Computed values

Measurements on SrCO3 (strontianite, Pnma) find a density of 3.7 g/cm³ (298 K). DFT-r2SCAN gives SrCO$_3$ [P2$_1$2$_1$2$_1$, no. 19] a calculated density of 3.48 g/cc, a decomposition energy (negative if stable) of 50 meV/atom and a cohesion energy of 6.00 eV atom⁻¹.

DFT-r2SCAN gives RbLi3Br4 [I-42m] a calculated density of 3.12 g/cc, a decomposition energy (negative if stable) of 51 meV/atom and a cohesion energy of 3.11 eV atom⁻¹.

DFT-r2SCAN predicts that K2PbNi2(CN)4 [Fmm2] has a calculated density of 3.67 g/cc, a decomposition energy (negative if stable) of 107 meV/atom and a cohesion energy of 5.01 eV atom⁻¹.

r2SCAN+rVV10 predicts that K$_4$Ba$_7$Te$_8$ [C2/m, no. 12] has a calculated density of 3.76 g/cc, a cohesion energy of 3.76 eV atom⁻¹ and a total DOS at the Fermi energy of 0.11 per eV per atom.